DFT results

Crystal, System, Method, Remark, Gibbs energy of the reactant complex relative to the separated reactants (25 °C) [kJ/mol], "Gibbs energy of the first transition state relative to the separated reactants (Ge-O forms and H transfer, 25 °C) [kJ/mol]", "Gibbs energy of the intermediate relative to the separated reactants (adduct, 25 °C) [kJ/mol]", Gibbs energy of the product complex relative to the separated reactants (25 °C) [kJ/mol]
aqueous-phase oxidation of the Ge-Ge bond of Ge(OH)₃-GeH₃ (Ge cluster model) by H₂O₂ + NH₃, "stepwise oxidation mechanism, with 3 additional explicit waters, etchant as a preformed complex at 1 M", ωB97M-V/SMD//B3LYP-D4, this method missed its lab check, 23.5, 42.0, 36.8, -336.9